DFT results

H2 adsorbed on fluorinated β-Ga2O3(010), with 2.9 terminal F and 8.7 bridging F per nm², coverage 0.73 per nm², intact; r²SCAN+rVV10 (remark: the surface is metastable, as it has a lower form); length of the shortest adsorbate-to-surface H-Ga bond: 2.11 Å; largest change in H-H bond length on adsorption: 0.020 Å